Simulation summary

r2SCAN on r2SCAN+rVV10 geometries run on bare (111)-oriented copper surface, surface Cu atom (bonded to 9 Cu, and to 2 C of the adsorbate; 0.1 Å above the adsorbate-free surface's top heavy atom; one of 2 alike) beside intact adsorbed CpH, surface concentration Γ = 1.14 nm⁻² finished: initial-state Bader charge of Cu (no core hole) = 0.11 e, final-state Bader charge of Cu, including the core-hole charge = 0.59 e